amorphous InGaZnO4 with a low mass density of 4.75 g cm⁻³, Zn atom (bonded to 4 O at 1.93 to 2.17 Å), sample 1, generated by quenching, no defect introduced / HSE06 on r²SCAN geometries (remark: such values missed their lab check; a learned potential made the glass) / C_Q(⁶⁷Zn) 48.4 MHz